According to r²SCAN+rVV10, amorphous Si32.6Mg3.6O53.6N10.2 (remark: a learned potential made the glass) has a mean Born charge (Mg) of 2.03 e, a mean Born charge (N) of -2.01 e, a mean Born charge (O) of -1.71 e and a mean Born charge (Si) of 3.21 e.